Simulation summary

r2SCAN ΔSCF predicts that a Hf atom (bonded to 6 O at 2.06 to 2.19 Å; 2.6 Å from the defect's centre; 2.9 Å into the monoclinic HfO2(010) from the electrode's outer plane) at interstitial H (2.2 Å into the monoclinic HfO2(010) from the electrode's outer plane) in a stack of TiN(001)/m-HfO2(010)/TiN(001) stack with 3.7 extra O atoms per nm² (remark: atoms' shifts narrowly missed their lab check; one small model of the interface; the frozen core made Hf's shifts 21% too large in test molecules) has a Hf 4f core-level shift relative to the same atom in the defect-free structure of 0.35 eV. RPBE//rev-vdW-DF2 gives AlH2 adsorbed on the Al-terminated (110) surface of γ-TiAl (remark: the same calculation in rev-vdW-DF2 missed its lab check; some starts fell apart, so it may be short-lived) a formation energy referenced to solid aluminum and H2 gas of -0.31 eV. CCSD(T)//ωB97X-D3(BJ) gives the gas-phase dissociation AlMe(nBu) → Al(nBu) + CH3 (remark: not checked against measurements) a bond dissociation energy at 0 K of 1.87 eV. r2SCAN-D4//ωB97X-D3(BJ) gives the gas-phase ion-pair formation e⁻ + ScH(NHMe)2 → ScH(NHMe)⁻ + NHMe⁺ (rearranged) + e⁻ (remark: not checked against measurements) a reaction threshold energy from thermochemistry at 0 K of 9.44 eV. RPBE//rev-vdW-DF2 predicts that splitting of CH2CH* into CH2* + CH* on the mixed aluminum/nickel-terminated NiAl(110) surface (remark: not checked against measurements) has a reaction energy for separately adsorbed reactants and products of 0.60 eV. ωB97M-V/SMD//B3LYP-D4 predicts that the aqueous cleavage of the B-O bond of [B(OH)3-OSiH3]⁻ (a cluster model of borosilicate glass) by water (3 further explicit waters, in pure water, dissociative path) (remark: this method missed its lab check; the change with temperature is unreliable) has an overall free-energy barrier ΔG‡ (80 °C, largest climb from the reactants or any earlier minimum) of 50.5 kJ/mol, a log10 of the reaction rate per bond in 1/s from the Eyring equation for pure water at 80 °C of 5.4, an overall free-energy barrier ΔG‡ (160 °C, largest climb from the reactants or any earlier minimum) of 63.6 kJ/mol and a log10 of the reaction rate per bond in 1/s from the Eyring equation for pure water at 160 °C of 5.3. PBE0-D3(BJ)//ωB97X-D3(BJ) predicts that the gas-phase ion-pair formation e⁻ + C5F10O → i-C3F7⁻ + CF3CO⁺ + e⁻ (parent molecule: perfluoro(3-methyl-2-butanone)) (remark: not checked against measurements) has a reaction threshold energy from thermochemistry at 0 K of 9.46 eV. RPBE ΔSCF on r2SCAN+rVV10 geometries predicts that a Se atom (in HSe; bonded to H, and to Si and Co of the surface) of reacted H2Se (split into HSe (on Co and Si) and H (on Co)) on bare CoSi2(111), ending in a Si-Co-Si trilayer (coverage 0.91 per nm²) (remark: its lab check passed, but had no case like this; its calibration, in a metal, may not carry over; other products may be lower) has an EB(Se 3d5/2) (EF = 0, calibrated to one experimental line) of 54.81 eV. harmonic transition-state theory on rev-vdW-DF2 predicts that H transfer from Ru(acac)2* to the Ru(0001) surface to give Ru(CH3C(O)CHC(CH2)O)(acac)* + H* (acac: acetylacetonate) (remark: this method missed its lab check on barriers) has a log10(kf/s⁻¹) at 200 °C of 11.9, a log10(kf/s⁻¹) at 300 °C of 12.1, a log10(kf/s⁻¹) at 400 °C of 12.3 and a log10 of the backward rate constant in site⁻¹ s⁻¹ at 300 °C and unit coverages of 4.9. HSE06 on r2SCAN+rVV10 geometries predicts that a freestanding (010)-oriented HfO2 thin film 6 cation layers thick, cut from the ferroelectric orthorhombic Pca2_1 phase (ε_biaxial = +3%, bare slab, polar axis ∥ [001]) (remark: not checked against measurements; it may have no barrier to the lower form; only metastable; the k-mesh can miss a band edge) has a VBM depth below the mean vacuum level of the two faces of 8.16 eV, a mean of the top- and bottom-surface EAs of 2.94 eV and a calculated band gap Eg (counting any surface states) of 5.22 eV. rev-vdW-DF2//r2SCAN+rVV10 predicts that the removal of one surface atom as CO(g) on diamond(100) slab with O surface coverage of 7.9 atoms per square nanometre, built from the bare (2×1) surface with symmetric dimers (periodic surface cell, 1.01 nm² in area) (remark: not checked against measurements; a rebuilt layer, which a real surface needn't reach; an upper bound; its electronic state is in doubt; r2SCAN+rVV10's magnetism here may be an artefact) has a ΔE_removal at the most favorable site found, with any ligands drawn from the surface of 2.79 eV. r²SCAN gives an extra Y atom in amorphous SiO2 (charge +2, Fermi level at mid-gap, mean over cells' lowest sites) (remark: not checked against measurements; a learned potential made the glass; charge or spin leaves the guest in some cells) a heat of solution relative to bulk Y of -0.31 eV and a solution energy relative to an isolated Y atom of -4.42 eV. r2SCAN+rVV10 gives free-standing TiO2 in the rutile structure (P42/mnm, (101) slab, thickness = 6 cation layers) (2×1 in-plane cell, NH takes the place of 2 of the oxygen atoms per 50 Å² of each surface) (remark: the same calculation in HSE06 missed its lab check; sensitive to the arrangement of H; the k-mesh can miss a band edge) an ionisation energy from the bulk band edge (mean of both faces) of 6.59 eV. rev-vdW-DF2 gives the reaction Ti(N(CH3)2)4* → Ti(CH3NCH2)(N(CH3)2)3* + H* on Si-terminated C54-TiSi2(111) precovered with 8.8 Si per nm² (slab area 1.82 × 10⁻¹⁴ cm² per cell) (remark: this method missed its lab check on clean surfaces' barriers; the barrier may be far too high, as the path may not begin at the reactant's lowest pose; the search may have missed a lower arrangement of the layer) an activation barrier relative to the adsorbed reactant of 1.23 eV and a TS energy vs. gas-phase reactant of -0.45 eV. HSE06 ΔSCF on r2SCAN+rVV10 geometries predicts that a C atom (bonded to 2 O and C) of intact adsorbed acetic acid on amorphous Al2O3 with 7.2 F per nm² (coverage 0.90 per nm²) (remark: its lab check passed, but had no case like this; one small patch, and a learned potential made the glass; the surface is metastable, as it has a lower form; less sure, as electrons probably drifted into a level that the hole pulls down) has a binding energy Eb of the carbon 1s level with respect to the vacuum level of the surface without adsorbates (calibrated to one measured line) of 297.04 eV. DFT-LDA predicts that anatase TiO2:Y,Li (2 Y replacing Ti, 2 interstitial Li, 8-formula-unit cell) (most stable ordering identified (P-1), optimized at zero stress, undistorted anatase axes labeled so that a ≤ b) (remark: the same calculation in r2SCAN+rVV10 missed its lab check; the anatase cell is partly reconstructed) has a soft TO mode frequency for E ∥ a of 93 cm-1, a soft-mode frequency ωs in the b direction of 233 cm-1, a soft-mode frequency along the c axis of 145 cm-1, a soft-mode dielectric strength normalised to the sum over all polar phonons (E ∥ a) of 0.37, a fraction of the b-axis ionic permittivity due to the soft mode of 0.32 and a fraction of the c-axis ionic permittivity due to the soft mode of 0.21. transition-state theory on rev-vdW-DF2//r2SCAN+rVV10 (no better than guessing on published processes) predicts that the initial uptake of bis(ethylcyclopentadienyl)ruthenium after the inhibitor butyltrihydroxysilane (100 Pa; a full layer wherever it stays) on bare TiN(100) surface relative to an amorphous Si3N4 surface with NH2 and NH densities of 4.3 and 4.3 nm⁻² (precursor partial pressure 10 Pa) (remark: this method missed its lab check on sticking probabilities; first steps on ideal surfaces, not a film's selectivity; one patch of a glass that a learned potential made; the slab has a lower form; this approach missed its lab check on selectivity; uptake on Si3N4 may be too high; uptake on TiN(100) may be too low) has a base-10 logarithm of the TiN(100)-to-Si3N4 uptake rate ratio at 150 °C of -73.1, a base-10 logarithm of the TiN(100)-to-Si3N4 uptake rate ratio at 250 °C of -59.0 and a base-10 logarithm of the TiN(100)-to-Si3N4 uptake rate ratio at 350 °C of -49.5. r²SCAN gives a Zn atom (bonded to 4 O at 1.88 to 2.01 Å) in InGaZnO4 quenched into the amorphous state at 3 K ps⁻¹ (defect-free quenched configuration #8) (remark: such values missed their lab check; a learned potential made the glass) a ⁶⁷Zn NMR quadrupolar coupling parameter C_Q of 21.4 MHz and a quadrupolar asymmetry of 0.89. HSE06-D3(BJ) on r2SCAN+rVV10 geometries predicts that a bilayer of WSSe (S-W-Se from the bottom) in AbA CbC stacking (sites lettered from the bottom, anions in capitals) (remark: not checked against measurements) has a dipole potential step (upper vacuum relative to lower vacuum) of 1434.2 mV. PBE0-D3(BJ)//ωB97X-D3(BJ) predicts that the gas-phase electron-impact dissociative ionization As(NCO)3 + e⁻ → NCO⁺ + As(NCO)2 + 2e⁻ (remark: not checked against measurements) has a reaction threshold energy from thermochemistry at 0 K of 14.96 eV. r2SCAN+rVV10 predicts that an Ti adatom on suspended graphene with a double vacancy in which 4 of the edge carbons are substituted by N (adsorbed state, 70-atom supercell of the sheet) has a work function on the adatom side of the sheet of 3.72 eV. r2SCAN + SOC + Boltzmann transport with a constant mean free path gives D03 LaMg3 (r2SCAN lattice parameters and atomic positions) (remark: the same calculation in r2SCAN missed its lab check) a 295 K ordinary Hall coeff. (low field, − for electrons, + for holes) of -2.02 ×10⁻¹⁰ m³/C. r2SCAN+rVV10 gives the reaction MoOF4 → MoF4* + O* at a full inhibitor layer of aniline (bound by aniline → C6H6N* + ½ H2; 2.0 per nm²), less one molecule per cell, on bare tungsten(110) (1.48 nm² of surface per supercell) (remark: not checked against measurements) a ΔETS (vs. separated reactants) of -4.90 eV, a shift of the transition-state energy by the inhibitor, inhibited less uninhibited surface, each at its best site of -0.63 eV and an E(adsorbed products) − E(separated reactants) of -5.50 eV. binary-encounter-Bethe (BEB) theory on Hartree-Fock orbitals with an ωB97M-V threshold predicts that gaseous AsH2Br (name: bromoarsine) (remark: not checked against measurements) has a maximum total ionisation cross section by electron impact of 8.80 Å² and an energy of the electron-impact ionisation cross-section maximum of 59 eV.